Calculated properties

Q: What does binary-encounter-Bethe (BEB) theory on G0W0 levels//ωB97X-D3(BJ) give for gaseous Ru(CO)3(NH3) (name: amminetricarbonylruthenium) (remark: not checked against measurements)?
A: The total electron-impact ionization cross section at 50 eV is 18.3 Å², the total electron-impact ionization cross section at 70 eV is 19.7 Å², the total electron-impact ionization cross section at 100 eV is 19.6 Å², the total electron-impact ionization cross section at 200 eV is 16.3 Å², the total electron-impact ionization cross section at 500 eV is 9.91 Å² and the total electron-impact ionization cross section at 1000 eV is 6.10 Å².